Q: What does transition-state theory on optB88-vdW//r2SCAN+rVV10 (no better than guessing on published processes) give for the initial uptake of dichlorobis(cyclopentadienyl)hafnium after the inhibitor acetic acid (100 Pa; a full layer wherever it stays) on bare W(110) versus amorphous SiO2 with 4.1 OH per nm² (precursor at 10 Pa) (remark: r2SCAN+rVV10 missed its lab check on sticking probabilities; first steps on ideal surfaces, not a film's selectivity; one patch of a glass that a learned potential made; the limits are for a further step that takes 1 s or no time; the reference surface relaxed to a lower form; the slab has a lower form; this approach missed its lab check on selectivity; uptake on SiO2 is rough; uptake on W(110) may be too low)?
A: The lower limit of log10 of the uptake rate on W(110) over that on SiO2 (150 °C) is -44.1 and the upper limit of log10 of the uptake rate on W(110) over that on SiO2 (150 °C) is -38.2.